{"compound": "C2H4* → CH2CH* + H* on Al/Ru-terminated RuAl(110)", "method": "rev-vdW-DF2", "remark": "not checked against measurements", "reaction energy (each species adsorbed separately) [eV]": -0.19}
{"compound": "the reaction SiH2I2* → SiH2I* + I* on Si-terminated IrSi(011) (axes b < a < c) precovered with 7.6 Si per nm²", "system": "1.57 nm² cell", "method": "r²SCAN+rVV10//rev-vdW-DF2", "remark": "not checked against measurements; the surface itself rearranges", "reaction energy (each species adsorbed separately) [eV]": -1.28}
{"compound": "reaction Pt(CH3)2(cod)* + O* → Pt(CH2)(CH3)(cod)* + OH* on Pt(111)", "system": "cod: 1,5-cyclooctadiene", "method": "optB88-vdW//rev-vdW-DF2", "remark": "this method puts whole depositions too far uphill; an adsorbate's ring lies on the surface, and has nearly left its metal", "reaction energy (each species adsorbed separately) [eV]": -0.05}
{"compound": "TiO2 in the amorphous state", "system": "reaction Ti-O + CH3OH → Ti-OCH3 + H-O of one molecule with one Ti-O bond, arithmetic mean across 3 typical bonds", "method": "rev-vdW-DF2 on r²SCAN+rVV10 geometries", "remark": "the same calculation in r2SCAN+rVV10 missed its lab check on reaction energies; a learned potential made the glass; the search is unsure in glasses with a metal; at some sites the attacked bond doesn't fully break", "reaction energy (from the free gas and the empty glass, negative if favourable) [eV]": 2.79}